| Formula | Space group | Theory | Remark | ΔE_mix vs. Amm2 HfTiSi4 and Amm2 ZrTiSi4 [meV/atom] |
|---|---|---|---|---|
| HfZrTi2Si8 | #8 | rev-vdW-DF2 | doubtful: it includes the strain energy of another functional's geometry | 0.186 |